Calculated properties

r2SCAN gives 2H-CdI2 a static εr of 9.7. When CdI2 (phase not stated) is measured, the static permittivity is 12.9 (in the basal plane, infrared reflectivity).

r2SCAN predicts that Ca2O6ScV in R3, No. 146 has a static εr of 41.8.